Relaxed structures from a DFT study of As on Si's site near the interface of SiO2 on Si3N4

They can include metastable forms and reference structures, such as a clean host or a free molecule. Learned potentials proposed many of the starting structures, and made any amorphous part.

A periodic cell (AsH11N81O75Si96, charge -1), relaxed in HSE06:
264
Lattice="11.3 0 0 0 11.3 0 0.0291 0.0511 25.4063" pbc="T T T"
O 8.464 8.92 0.047
O 6.345 10.208 0.168
N 1.826 6.528 0.285
Si 6.921 8.692 0.288
Si 3.225 9.778 0.308
O 9.029 5.921 0.35
N 10.741 7.906 0.449
O 10.531 10.633 0.378
Si 9.596 2.198 0.72
O 5.051 6.049 0.834
N 4.25 8.472 0.839
N 1.694 9.305 0.882
Si 1.106 1.938 1
O 11.03 2.853 1.026
Si 3.446 3.896 1.094
Si 6.106 4.859 1.062
N 3.78 11.191 1.092
N 8.289 3.082 1.297
Si 5.508 10.956 1.292
O 2.542 2.567 1.353
Si 10.034 6.634 1.394
N 6.242 1.097 1.608
N 5.046 3.569 1.635
N 9.225 0.843 1.899
Si 1.55 6.129 1.879
N 6.668 8.045 1.879
Si 10.625 11.139 1.945
N 11.223 5.519 1.973
Si 7.745 1.611 2.113
N 2.72 4.942 2.243
N 0.704 0.876 2.271
N 7.12 5.311 2.412
Si 5.066 8.492 2.394
Si 1.323 9.201 2.568
Si 5.472 2.24 2.662
Si 8.031 3.917 2.779
N 5.217 10.132 2.83
Si 7.414 6.945 2.946
N 9.173 7.104 2.899
H 10.294 9.038 2.943
N 10.999 9.765 2.888
Si 3.749 11.065 2.871
N 1.5 7.543 3.039
N 7.025 2.608 3.409
Si 11.008 4.61 3.407
H 3.611 6.998 3.463
N 2.398 10.194 3.517
N 4.261 1.335 3.584
N 0.922 3.43 3.704
N 9.505 3.855 3.709
N 4.426 7.543 3.695
Si 0.728 1.71 3.833
Si 2.432 4.251 3.768
H 9.732 1.838 4.061
N 10.486 1.318 4.479
Si 9.679 6.7 4.524
N 11.188 5.981 4.624
N 6.846 7.371 4.588
N 2.459 5.675 4.666
Si 1.365 6.909 4.67
N 1.964 1.15 4.93
N 3.45 3.537 4.964
Si 3.527 1.878 5.086
N 8.463 5.542 5.12
Si 5.26 7.213 5.148
Si 1.901 10.724 5.092
H 7.4 2.488 5.184
Si 9.054 4 5.423
N 0.335 10.416 5.677
Si 10.296 0.313 5.78
N 9.286 7.764 5.845
N 8.065 2.706 5.939
Si 3.316 4.993 5.916
Si 7.806 6.834 5.917
N 4.874 5.672 6.01
N 1.88 7.68 6.18
N 3.073 10.139 6.243
H 10.904 4.931 6.317
N 8.934 10.677 6.269
H 5.556 10.669 6.419
N 10.212 4.253 6.617
N 5.077 8.274 6.552
N 4.187 1.536 6.67
Si 3.365 8.516 6.776
Si 9.306 9.076 6.878
Si 4.281 11.132 6.96
N 10.733 0.842 7.33
N 2.285 5.16 7.337
Si 5.798 5.27 7.415
N 7.014 6.547 7.393
Si 0.363 10.634 7.377
Si 7.479 2.486 7.529
N 6.074 3.541 7.641
Si 1.841 6.785 7.708
N 7.705 9.154 7.729
Si 7.99 10.887 7.736
Si 6.337 8.128 7.836
N 6.808 0.865 7.909
N 10.768 9.279 7.947
N 1.639 0.202 8.142
Si 4.689 2.544 8.07
Si 10.27 3.782 8.217
N 0.604 3.148 8.272
N 3.172 7.683 8.308
Si 0.544 1.487 8.409
N 8.937 2.71 8.492
Si 1.974 4.063 8.605
N 4.223 10.845 8.691
N 4.91 5.538 8.836
N 3.281 3.087 8.87
N 0.6 6.947 8.922
Si 5.673 0.368 9.222
N 8.883 11.154 9.181
Si 0.254 8.596 9.287
Si 4.305 7.012 9.422
Si 2.605 10.964 9.424
N 5.627 8.141 9.453
Si 9.418 1.451 9.564
N 10.236 4.855 9.559
H 5.29 4.984 9.594
N 5.104 1.856 9.697
N 1.705 9.541 9.859
N 11.097 1.261 9.967
N 1.724 4.832 10.142
H 9.378 4.846 10.088
Si 0.26 5.737 10.178
N 6.473 10.646 10.291
Si 3.573 2.292 10.4
N 2.418 0.989 10.661
Si 8.059 11.176 10.668
Si 5.882 9.131 10.829
N 10.918 8.672 10.882
N 8.454 1.571 10.966
N 3.876 6.484 11.02
H 8.809 7.035 11.028
Si 2.937 5.016 11.332
Si 0.661 0.852 11.363
Si 1.185 9.203 11.453
N 3.669 3.467 11.703
N 11.18 6.244 11.822
Si 9.984 7.53 11.758
O 7.063 8.738 11.911
N 4.489 9.154 11.903
N 8.712 10.755 12.227
Si 3.777 7.623 12.305
N 0.959 10.668 12.264
N 2.051 8.007 12.389
Si 9.089 1.167 12.479
N 10.797 1.583 12.591
O 2.242 5.41 12.762
Si 1.163 6.609 12.918
O 5.596 4.719 12.952
Si 7.451 9.927 12.995
N 6.099 11.047 13.023
Si 4.512 3.517 13.255
N 9.608 8.149 13.314
Si 4.628 10.222 13.3
H 10.184 8.957 13.523
O 3.283 11.104 13.499
O 8.033 1.643 13.647
O 5.395 2.221 13.586
N 4.66 7.039 13.749
Si 1.722 10.737 13.78
Si 6.51 1.135 13.94
Si 6.008 5.946 13.924
O 7.454 6.736 13.893
Si 0.115 1.865 14.136
O 1.141 3.099 14.245
O 0.844 6.883 14.497
Si 8.411 7.925 14.52
O 0.971 0.574 14.604
O 3.576 3.706 14.613
N 7.573 9.43 14.648
O 1.523 9.422 14.665
N 4.857 9.53 14.884
O 10.228 2.068 15.187
Si 4.523 7.906 15.239
O 6.198 5.151 15.335
Si 2.227 3.29 15.448
Si 1.534 8.02 15.449
O 6.4 0.522 15.453
Si 6.281 10.186 15.629
O 3.052 7.622 15.818
O 9.111 7.736 15.961
O 2.4 1.883 16.286
O 5.628 7.382 16.332
O 1.542 4.384 16.481
Si 6.324 5.951 16.731
Si 10.225 1.96 16.791
O 10.516 5.807 16.88
O 0.828 8.248 16.872
O 8.729 1.555 17.166
O 6.105 9.976 17.237
O 0.074 0.95 17.287
O 7.818 6.095 17.348
Si 9.295 6.79 17.26
Si 1.681 0.893 17.413
Si 0.213 4.654 17.423
O 10.57 3.361 17.464
O 1.968 10.573 17.507
O 5.462 5.102 17.757
Si 1.23 9.235 18.112
O 4.642 2.804 18.52
Si 7.95 1.786 18.553
O 7.247 3.244 18.612
Si 5.807 10.771 18.632
O 6.813 0.697 18.686
O 9.647 7.52 18.674
O 4.361 0.172 18.831
O 2.235 1.565 18.778
Si 5.783 3.918 18.801
O 11.108 9.674 18.752
O 0.584 4.998 18.936
Si 3.784 1.636 19.245
O 2.117 8.366 19.176
Si 9.976 8.85 19.573
O 9.029 1.482 19.701
O 8.558 9.586 19.768
O 6.033 9.816 19.922
O 5.755 4.664 20.217
O 3.811 6.535 20.314
Si 0.72 4.957 20.547
Si 2.487 7.469 20.509
O 3.82 2.047 20.801
O 1.84 3.838 20.844
O 1.258 6.46 20.897
Si 7.364 9.828 20.857
O 10.585 8.767 21.083
Si 8.927 0.992 21.243
Si 4.842 5.599 21.177
O 10.638 4.541 21.333
O 7.625 11.322 21.479
O 10.194 0.067 21.604
Si 3.085 3.213 21.664
O 2.825 8.508 21.703
O 8.874 2.421 22.005
O 4.043 4.471 22.031
O 5.821 6.527 22.032
O 7.284 8.695 22
Si 10.828 9.991 22.162
O 1.105 10.317 22.352
Si 10.014 3.5 22.467
O 11.223 2.518 22.861
Si 6.843 7.407 22.92
O 2.569 2.475 22.976
Si 2.176 9.26 22.972
O 8.13 6.472 23.266
O 10.119 9.53 23.533
O 9.322 4.281 23.708
Si 1.207 2.66 23.829
O 1.218 8.245 23.79
O 3.788 6.873 23.969
O 3.204 9.898 24.062
As 2.356 5.553 24.175
Si 8.349 5.357 24.437
N 6.226 7.835 24.449
O 1.1 4.062 24.567
H 9.492 1.755 24.758
O 1.202 1.419 24.897
O 3.532 4.453 24.986
O 6.931 4.79 25.019
Si 9.997 9.324 25.13
Si 4.751 7.267 25.151
Si 1.094 8.031 25.383

A periodic cell (AsH22N162O150Si193, charge +1), relaxed in HSE06:
528
Lattice="11.3 11.3 0 -11.3 11.3 0 0.0291 0.0511 25.4063" pbc="T T T"
O -4.995 10.149 0.143
O 6.292 10.146 0.142
Si -4.445 8.624 0.244
Si 6.886 8.642 0.251
Si -8.085 9.73 0.309
Si 3.224 9.741 0.31
O -0.813 10.586 0.331
O 10.512 10.597 0.324
O -2.277 5.895 0.355
N 1.799 6.516 0.384
N -0.583 7.872 0.437
O -2.295 17.207 0.359
N 1.794 17.774 0.352
N -0.579 19.172 0.434
Si -1.673 2.249 0.689
Si -1.672 13.566 0.695
O 4.972 5.882 0.757
N -7.105 8.371 0.812
N 4.183 8.364 0.827
O 4.997 17.224 0.79
O -0.209 2.94 0.912
N 1.681 9.285 0.884
N 1.678 20.568 0.882
O -0.223 14.257 0.952
Si 1.144 2.003 1.063
N -7.523 11.147 1.091
N 3.783 11.15 1.092
Si 1.149 13.334 1.063
Si -5.153 16.085 1.075
Si 6.127 16.103 1.083
N -2.991 3.103 1.299
Si -5.792 10.908 1.289
Si 5.514 10.924 1.289
N -3.011 14.406 1.297
Si 3.478 15.138 1.33
Si 3.491 3.816 1.36
Si -1.3 6.619 1.415
Si -1.289 17.92 1.409
N -5.03 12.334 1.63
N 6.273 12.348 1.622
O -8.747 13.838 1.653
O 2.555 13.847 1.678
N -6.203 14.804 1.716
N 5.09 14.82 1.727
N -4.676 7.966 1.83
N 6.616 7.955 1.821
N -2.038 12.184 1.825
N 9.264 12.173 1.823
Si -0.683 11.141 1.887
Si 10.617 11.126 1.888
N -0.092 5.511 2.002
Si 1.512 6.144 2.022
N -0.098 16.814 2.007
Si 1.524 17.438 1.974
Si -3.525 12.903 2.081
Si 7.779 12.906 2.083
N 0.673 0.882 2.223
N 0.679 12.186 2.213
N 2.708 4.962 2.324
N 2.714 16.267 2.341
N -4.185 5.288 2.426
Si -6.271 8.416 2.378
Si 5.039 8.43 2.393
N -4.196 16.585 2.426
Si 1.303 9.215 2.587
Si 1.303 20.493 2.578
Si -5.776 13.445 2.735
Si 5.52 13.466 2.726
Si -3.264 3.901 2.807
N -6.099 10.056 2.803
N 5.211 10.068 2.802
Si -3.265 15.199 2.814
N -2.15 7.111 2.895
N -0.318 9.779 2.851
Si -7.547 11.018 2.887
Si 3.76 11.033 2.891
N -2.155 18.413 2.892
H -1.031 20.354 2.949
N -0.321 21.071 2.853
Si -3.91 6.927 2.956
H -1.029 9.065 2.955
Si -3.905 18.223 2.956
N 1.476 7.557 3.086
N 1.473 18.846 3.081
N -4.227 13.851 3.417
N 7.078 13.854 3.414
Si -0.326 4.618 3.465
H 3.598 6.931 3.488
N -8.922 10.188 3.513
N 2.39 10.19 3.515
Si -0.321 15.921 3.46
H 3.624 18.181 3.47
N -7 12.57 3.631
N 4.31 12.573 3.633
N 0.874 3.422 3.728
N -1.81 3.851 3.743
N -6.899 7.484 3.688
N 4.403 7.497 3.694
N 0.873 14.724 3.74
N -1.811 15.149 3.743
Si 0.702 1.689 3.837
Si 0.708 12.994 3.829
Si 2.373 4.233 3.854
Si 2.377 15.539 3.851
H -1.575 1.885 4.114
H -1.565 13.191 4.114
N -0.842 1.28 4.448
N -0.837 12.575 4.44
Si -1.651 6.72 4.535
Si -1.648 18.021 4.53
N -0.141 6 4.637
N -4.48 7.382 4.577
N 6.818 7.385 4.573
N -0.144 17.299 4.642
N 2.413 5.668 4.717
Si 1.339 6.92 4.742
N 2.41 16.965 4.732
Si 1.341 18.218 4.728
N -9.344 12.441 4.902
N 1.962 12.441 4.898
N 3.426 3.524 4.989
N 3.428 14.825 4.994
N -2.868 5.559 5.104
Si -9.411 10.713 5.103
Si 1.893 10.72 5.107
Si -7.78 13.158 5.11
Si 3.524 13.164 5.109
N -2.874 16.859 5.096
Si -6.062 7.204 5.16
Si 5.241 7.208 5.165
H -3.882 13.761 5.207
H 7.413 13.764 5.207
Si -2.277 4.027 5.465
Si -2.275 15.33 5.463
N 0.325 10.409 5.669
N 0.321 21.711 5.671
N -2.038 7.779 5.842
Si -1.02 11.606 5.777
Si 10.277 11.604 5.782
N -2.041 19.079 5.84
Si -3.521 6.851 5.92
Si -3.519 18.152 5.916
Si 3.306 4.991 5.958
N 4.865 5.663 6.012
N -3.236 14.014 5.961
N 8.061 14.013 5.962
Si 3.306 16.288 5.962
N 4.867 16.962 6.016
N 1.859 7.693 6.216
N -8.232 10.139 6.237
N 3.071 10.138 6.239
N 1.855 18.994 6.213
N -2.382 10.679 6.269
N 8.915 10.677 6.272
H -0.471 5.024 6.386
H -5.751 10.666 6.419
H 5.55 10.665 6.42
H -0.475 16.331 6.384
N -6.24 8.272 6.551
N 5.062 8.273 6.555
N -1.139 4.316 6.662
N -7.125 12.83 6.679
N 4.177 12.83 6.681
N -1.145 15.627 6.666
Si -7.948 8.519 6.798
Si 3.356 8.522 6.804
Si -2.01 9.084 6.893
Si -2.009 20.382 6.893
Si -7.022 11.126 6.97
Si 4.281 11.128 6.971
N -0.572 0.847 7.316
N -0.571 12.149 7.312
N 2.279 5.165 7.363
N -4.301 6.552 7.391
Si 0.349 10.637 7.379
N 2.282 16.466 7.371
Si -5.509 16.567 7.428
Si 5.79 16.568 7.43
N -4.303 17.851 7.387
Si 0.35 21.935 7.38
Si -3.832 13.787 7.552
Si 7.466 13.786 7.554
N -5.239 14.841 7.644
N 6.062 14.84 7.648
Si 1.833 6.787 7.748
N -3.611 9.159 7.73
N 7.691 9.156 7.733
Si -3.325 10.894 7.744
Si 7.976 10.892 7.747
Si 1.831 18.088 7.744
Si -4.977 8.133 7.849
Si 6.327 8.131 7.852
N -0.545 9.279 7.945
N -4.508 12.169 7.911
N 6.792 12.167 7.913
N -0.545 20.578 7.946
N -9.671 11.505 8.136
N 1.628 11.506 8.135
Si -6.623 13.844 8.085
Si 4.676 13.844 8.087
Si -1.049 3.792 8.25
N 0.585 3.155 8.264
N 3.169 7.685 8.326
N 0.583 14.457 8.263
Si -1.05 15.096 8.251
N 3.167 18.988 8.324
Si 0.53 1.491 8.409
Si 0.53 12.794 8.407
N -2.373 2.71 8.504
N -2.372 14.012 8.504
Si 1.957 4.06 8.626
Si 1.956 15.361 8.629
N -7.089 10.842 8.694
N 4.211 10.84 8.695
N 4.904 5.539 8.844
N 4.904 16.84 8.846
N 0.583 6.947 8.936
N -8.034 14.385 8.874
N 3.263 14.383 8.876
N 0.583 18.246 8.938
N -2.426 11.159 9.18
N 8.875 11.158 9.183
Si -5.64 11.667 9.231
Si 5.66 11.667 9.233
Si 0.238 8.601 9.296
Si 0.238 19.9 9.297
Si 4.303 7.012 9.441
Si -8.711 10.967 9.428
Si 2.589 10.968 9.428
Si 4.3 18.313 9.438
N -5.681 8.144 9.458
N 5.621 8.142 9.461
N -1.078 4.855 9.592
Si -1.892 12.754 9.578
Si 9.408 12.753 9.579
N -1.079 16.157 9.595
H -6.028 16.276 9.601
H 5.276 16.282 9.605
N -6.208 13.156 9.702
N 5.091 13.155 9.703
N 1.689 9.546 9.857
N 1.688 20.846 9.858
N -0.212 1.263 9.965
N -0.212 12.562 9.963
H -1.922 4.826 10.143
N 1.713 4.832 10.155
Si 0.248 5.738 10.202
H -1.919 16.117 10.153
N 1.71 16.129 10.16
Si 0.248 17.038 10.204
N -4.833 10.646 10.289
N 6.467 10.645 10.291
Si -7.738 13.594 10.411
Si 3.561 13.594 10.412
Si -3.249 11.177 10.671
Si 8.051 11.176 10.674
N -8.895 12.292 10.659
N 2.405 12.291 10.66
Si -5.428 9.136 10.838
Si 5.873 9.135 10.841
N -0.394 8.677 10.886
N -0.395 19.978 10.888
N 3.868 6.489 11.03
H -2.499 7.035 11.037
N -2.859 12.873 10.972
N 8.44 12.872 10.973
N 3.866 17.79 11.028
H -2.499 18.333 11.038
Si 2.93 5.019 11.345
Si 2.929 16.32 11.346
Si 0.65 0.854 11.367
Si 0.65 12.154 11.365
Si 1.175 9.207 11.457
Si 1.175 20.508 11.459
N -7.63 14.774 11.704
N 3.669 14.773 11.705
N -0.128 6.251 11.836
Si -1.326 7.535 11.765
N -0.128 17.551 11.838
Si -1.325 18.834 11.766
O -4.244 8.743 11.913
O 7.056 8.741 11.915
N -6.823 9.167 11.906
N 4.478 9.165 11.907
N -2.59 10.755 12.224
N 8.71 10.755 12.225
Si -7.532 7.634 12.312
Si 3.769 7.633 12.314
N -10.348 10.673 12.267
N 0.952 10.672 12.266
N 2.042 8.012 12.391
N 2.042 19.314 12.393
Si -2.215 12.467 12.483
Si 9.085 12.467 12.484
N -0.511 1.589 12.588
N -0.511 12.889 12.587
O 2.236 5.415 12.772
O 2.237 16.717 12.774
Si 1.157 6.615 12.928
O -5.696 16.036 12.936
O 5.603 16.037 12.932
Si 1.158 17.916 12.93
Si -3.856 9.935 12.993
Si 7.446 9.934 12.995
N -5.205 11.058 13.023
N 6.096 11.057 13.024
Si -6.772 14.831 13.249
Si 4.528 14.831 13.248
N -1.687 8.162 13.316
Si -6.68 10.238 13.306
Si 4.62 10.237 13.306
N -1.69 19.462 13.316
H -1.119 8.978 13.516
O -8.028 11.118 13.505
O 3.272 11.116 13.505
H -1.119 20.275 13.518
O -5.89 13.537 13.582
O 5.411 13.537 13.581
N -6.64 7.053 13.747
O -3.257 12.938 13.66
O 8.043 12.938 13.662
N 4.658 7.051 13.75
Si -9.588 10.744 13.787
Si 1.712 10.744 13.785
Si -5.289 5.961 13.909
O -3.842 6.751 13.887
Si -4.787 12.443 13.944
Si 6.513 12.443 13.945
Si -5.291 17.259 13.915
O -3.844 18.049 13.897
Si 0.119 1.879 14.127
Si 0.118 13.179 14.127
O 1.178 3.087 14.197
O 1.176 14.388 14.199
O 0.845 6.885 14.507
Si -2.887 7.94 14.514
O 0.844 18.187 14.508
Si -2.886 19.24 14.517
O 3.596 3.729 14.606
N -3.725 9.441 14.641
N 7.574 9.441 14.643
O -10.359 11.871 14.611
O 0.941 11.87 14.61
O 3.597 15.027 14.606
O 1.522 9.428 14.67
O 1.522 20.728 14.671
N -6.444 9.546 14.889
N 4.856 9.545 14.89
O -1.046 2.145 15.193
Si -6.776 7.919 15.236
Si 4.524 7.919 15.239
O -1.049 13.44 15.19
O -5.1 5.163 15.317
O -5.108 16.462 15.326
Si 2.243 3.292 15.413
Si 1.538 8.024 15.449
Si 2.243 14.592 15.415
O -4.9 11.831 15.458
O 6.399 11.831 15.458
Si 1.539 19.325 15.451
Si -5.008 10.193 15.619
Si 6.291 10.193 15.619
O 3.055 7.633 15.827
O 3.057 18.932 15.823
O -2.187 7.761 15.956
O -2.181 19.065 15.957
O -8.878 13.182 16.248
O 2.421 13.18 16.247
O -5.662 7.4 16.323
O 5.636 7.401 16.328
O 1.534 4.371 16.45
O 1.538 15.672 16.451
Si -4.966 5.971 16.706
Si -4.962 17.274 16.711
Si -1.054 1.984 16.791
O -0.793 5.801 16.832
Si -1.054 13.285 16.789
O -0.788 17.102 16.832
O 0.828 8.244 16.875
O 0.832 19.546 16.877
Si -2.002 6.792 17.231
O -5.137 9.97 17.233
O 6.16 9.968 17.232
O -2.542 12.85 17.169
O 8.758 12.845 17.165
Si -1.993 18.094 17.231
O 0.093 0.967 17.274
O -3.475 6.1 17.331
O 0.09 12.265 17.271
O -3.469 17.403 17.328
Si 0.213 4.666 17.384
Si -9.603 12.2 17.371
Si 1.695 12.201 17.372
Si 0.218 15.967 17.39
O -0.717 3.368 17.515
O -9.325 10.58 17.488
O 1.971 10.578 17.487
O -0.715 14.669 17.508
O 5.478 16.427 17.742
O -5.809 16.436 17.762
Si 1.219 9.257 18.09
Si 1.227 20.555 18.095
O -6.602 14.097 18.383
O 4.692 14.094 18.386
Si 7.979 13.087 18.546
Si -5.453 10.77 18.61
Si 5.841 10.771 18.607
Si -3.314 13.085 18.554
O -4.009 14.549 18.611
O 7.283 14.548 18.593
O -1.64 7.511 18.654
O -0.203 9.695 18.735
O -4.452 12 18.712
O 6.848 11.995 18.712
O -9.023 12.875 18.731
O 2.272 12.87 18.733
Si -5.481 15.21 18.741
Si 5.81 15.212 18.735
O -1.637 18.814 18.655
O -0.198 20.997 18.734
O -6.906 11.465 18.762
O 4.389 11.464 18.759
O 0.598 5.082 18.887
O 0.597 16.379 18.891
Si -7.46 12.942 19.126
Si 3.835 12.942 19.134
O 2.093 8.401 19.19
O 2.102 19.703 19.191
Si -1.321 8.843 19.54
Si -1.315 20.145 19.539
O -2.239 12.788 19.715
O 9.054 12.798 19.711
O -2.733 9.577 19.782
O 8.568 9.577 19.774
O -5.258 9.835 19.926
O 6.039 9.832 19.922
O 3.841 6.567 20.206
O -5.566 15.911 20.192
O 5.749 15.928 20.175
O 3.84 17.867 20.215
Si 0.732 4.966 20.482
Si 2.504 7.469 20.463
Si 0.742 16.265 20.49
Si 2.505 18.77 20.472
O 1.823 3.799 20.741
O -7.376 13.415 20.673
O 3.923 13.401 20.679
O 1.842 15.107 20.73
Si 7.371 9.841 20.844
O 1.322 6.427 20.919
Si -3.93 9.84 20.855
O 1.314 17.737 20.911
O -0.692 8.74 21.05
Si 4.839 5.616 21.077
Si 4.841 16.911 21.078
O -0.695 20.049 21.051
Si -2.331 12.284 21.247
Si 8.965 12.282 21.237
O -0.649 4.544 21.282
O -0.644 15.842 21.279
Si 3.135 3.248 21.495
O -3.634 11.321 21.499
O 7.665 11.318 21.493
Si 3.137 14.538 21.51
O -1.065 11.354 21.628
O 10.238 11.365 21.618
O 2.876 8.441 21.721
O 2.867 19.755 21.72
O 3.969 4.561 21.969
O -5.506 6.529 21.981
O 5.781 6.53 21.996
O -4.033 8.709 22.011
O 7.263 8.707 22.001
O -2.336 13.702 22.035
O 8.956 13.701 22.031
O 3.999 15.837 21.958
Si -0.469 9.947 22.136
Si -0.464 21.256 22.135
Si -1.28 3.554 22.44
O 1.11 10.245 22.384
O -10.188 10.266 22.376
Si -1.254 14.849 22.447
O -8.62 13.775 22.824
O 2.663 13.762 22.821
Si -4.494 7.402 22.873
Si 6.818 7.403 22.865
O -0.026 2.686 22.985
Si -9.118 9.204 22.965
Si 2.192 9.202 22.958
O -0.014 13.983 22.993
O -3.213 6.487 23.282
O -3.209 17.788 23.275
O -1.157 9.437 23.505
O -1.174 20.762 23.498
Si 1.391 2.851 23.666
O -1.972 4.331 23.681
O 1.386 4.61 23.736
Si 1.405 14.242 23.678
O -1.969 15.63 23.68
O 1.311 8.112 23.802
O 1.447 15.919 23.755
O 1.27 19.449 23.798
O 3.71 6.573 23.975
O 3.668 17.846 24.012
O -8.089 9.83 24.064
O 3.22 9.816 24.065
Si -2.972 5.363 24.433
N -5.194 7.785 24.391
N 6.127 7.796 24.394
Si -2.958 16.664 24.428
As 2.521 5.524 24.596
Si 2.535 16.804 24.586
H -1.767 13.139 24.728
H 9.525 13.124 24.721
O 1.498 1.837 24.906
O 1.49 13.191 24.911
O -4.374 4.763 25.024
O -4.375 16.071 25.009
Si -6.6 7.165 25.134
Si -1.361 9.274 25.092
Si -1.328 20.576 25.089
O 3.361 4.177 25.166
Si 4.756 7.192 25.173
O 3.351 15.539 25.189
Si 1.054 8.048 25.389
O -2.868 8.872 25.358
O 8.452 8.908 25.373
Si 1.077 19.291 25.389
